DFT results

| crystal | symmetry | system | theory | remark | result |
|---|---|---|---|---|---|
| K2TiAs2 | Ibam | In on the Ti site (InTi), 1/6 substitution | PBEsol | - | theoretical width of the largest electronic gap close to E_F 0.418 eV; theoretical HOMO-LUMO energy gap ΔE_HL 0.000 eV |
| (10-10)-oriented La3Rh2NiSn3 surface | P-62m | thickness t = 12.9 Å | PET-OMat-S (machine-learned potential) | - | surface energy σ 0.91 J/m2 |
| Ba2AuSe | Cmcm | - | PET-OMAD-S (machine-learned potential) | - | shear modulus (VRH average) 13.93 GPa; E_VRH 36.29 GPa; isotropic Poisson ratio (VRH) 0.303; polycrystalline P-wave velocity 2.718 km/s; transverse sound velocity v_t of the polycrystalline aggregate 1.445 km/s; Debye temperature from elastic constants 148.0 K |
| ordered InP0.4Sb0.6 | Immm | - | HSE06 | - | density of states N(E) averaged over approximately E_F ± 0.2 eV 0.432 states/eV per atom |
| (1 1 1)-oriented Y6Al2O surface | Fm-3m | thickness t = 10.9 Å | PBEsol | - | E_vac − E_F 3.60 eV |
| ScIr2In | Fm-3m | neutral antisite Sc on the In sublattice (ScIn), 32-site supercell, all Δμ = 0 relative to the elemental phases | r2SCAN | - | E_form -1.62 eV |
| ordered CdS0.4Se0.6 | I-4m2 | neutral S-site vacancy (VS), 30-site supercell, all Δμ = 0 relative to the elemental phases | PBEsol | - | E_form 2.78 eV |
| LaIr2Ga2 | P4/nmm | - | r2SCAN | - | volume per atom 18.9 Å³/atom |
| Hf4NiGe | I422 | (100) surface, 9.7 Å film | PET-OMat-S (machine-learned potential) | - | surface energy σ 1.94 J/m2 |
| Pt5GaAs | P4/mmm | neutral antisite Ga on the As sublattice (GaAs), 28-site supercell, all Δμ = 0 relative to the elemental phases | r2SCAN | - | E_form -0.60 eV |
| VIrCuGa | F-43m | - | HSE06 | doubtful | theoretical min. direct gap 1.209 eV |
| YAgAl | P-6m2 | - | MACE-MPA-0 (machine-learned potential) | without LO-TO splitting | highest Γ-point phonon frequency 254 cm-1 |
| (10-10)-oriented Ti2Pt3Cu3 surface | R32 | thickness t = 6.1 Å | r2SCAN | - | mean nearest-neighbor separation 2.522 angstrom; film thickness t from the outermost nuclear positions 4.339 angstrom; shortest interatomic contact 2.447 angstrom |
| Sr2Ni2As2N | C2/m | (010) surface, 4.0 Å film | HSE06 | - | theoretical bandgap 0.00 eV |
| L12 NbRu3 | - | Ge on the Nb site (GeNb), 25% Ge substitution | HSE06 | - | density of states N(E) averaged over approximately E_F ± 0.4 eV 0.789 states/eV per atom |
| (1 0 0)-oriented Na2CN2 surface | C2/m | thickness t = 7.1 Å | r²SCAN+D3(BJ) | - | theoretical bandgap 2.77 eV |
| (1 1 0)-oriented ordered Mg0.5Zn0.5Pd surface | P4/mmm | thickness t = 4.2 Å | PBEsol | - | E_vac − E_F 4.27 eV |
| SrMgZnGa2 | I-4m2 | (100) surface, 6.5 Å film | optB88-vdW | - | E_vac − E_F 3.04 eV |
| Sr2CoO2Cl2 | I4/mmm | - | HSE12 | - | maximum site-projected spin moment 2.669 μ_B |
| (11-20)-oriented ordered Ta0.5Nb0.5N surface | P-6m2 | thickness t = 4.4 Å | PBEsol | - | density of states N(E) averaged over approximately E_F ± 0.2 eV 0.831 states/eV per atom |
| Cu2AlBS4 | I-4 | (100) surface, 5.1 Å film | r²SCAN+rVV10 | doubtful: the cells may differ in a second way, such as a distortion that only some of them made, so their differences needn't come from the stated change | surface energy σ 1.07 J/m2 |
| LiRaFeF6 | P312 | - | PBEsol | - | elastic modulus C44 27.97 GPa; maximum site-projected spin moment 4.037 μ_B; isotropic Poisson ratio (VRH) 0.319; polycrystalline P-wave velocity 3.891 km/s; transverse sound velocity v_t of the polycrystalline aggregate 2.005 km/s; Debye temperature from elastic constants 269.6 K |
| Ti4In3 | P63/m | (0001) surface, 11.8 Å film | PBEsol | - | surface energy σ 1.40 J/m2 |
| RhAu2Zn3 | P4/mmm | - | PET-OMAD-S (machine-learned potential) | - | shear modulus (VRH average) 36.25 GPa; E_VRH 100.4 GPa; elastic modulus C11 173.9 GPa; elastic modulus C12 131.9 GPa; elastic modulus C13 134.9 GPa; elastic modulus C33 155.0 GPa |